{"formula": "Ruddlesden–Popper O7Sr3Ti2", "case": "biaxially strained by +1% in the (001) plane", "xc": "AM05", "directionally averaged hole effective mass (harmonic mean) [m_e]": 1.415}
{"formula": "monoclinic Al3As2Ga3Sb4", "sg": "Cm", "xc": "DFT (PBEsol)", "directionally averaged hole effective mass (harmonic mean) [m_e]": 0.137}
{"formula": "tetragonal C3Si2Sn", "sg": "I-4m2", "case": "biaxially strained by +2.4% in the (001) plane", "xc": "SCAN", "directionally averaged hole effective mass (harmonic mean) [m_e]": 0.417, "ΔE vs. the undeformed cell [meV per atom]": 15.04, "mean in-plane normal stress in the tension-positive convention [GPa]": 8.107}
{"formula": "rhombohedral CdMgO6Pb2", "sg": "R3", "xc": "DFT (PBE)", "remark": "doubtful: the gap is so narrow that the bands may be inverted", "directionally averaged hole effective mass (harmonic mean) [m_e]": 2.432}
{"formula": "CuAu-I AlAs2Ga", "case": "-3% uniaxial strain parallel to [100]", "xc": "DFT-LDA", "directionally averaged hole effective mass (harmonic mean) [m_e]": 0.156, "ΔE vs. the undeformed cell [meV per atom]": 7.531, "σ (uniaxial, tension positive) [GPa]": -3.682}
{"formula": "orthorhombic Ge2HfO8Si", "sg": "Cmmm", "xc": "DFT (PBEsol)", "directionally averaged hole effective mass (harmonic mean) [m_e]": 1.685}
{"formula": "tetragonal F5Li4Na", "sg": "I4/mmm", "xc": "PBE+D4", "remark": "doubtful", "directionally averaged hole effective mass (harmonic mean) [m_e]": 2.342}
{"formula": "cubic F6InK3", "sg": "Fm-3m", "xc": "DFT-LDA", "directionally averaged hole effective mass (harmonic mean) [m_e]": 2.040}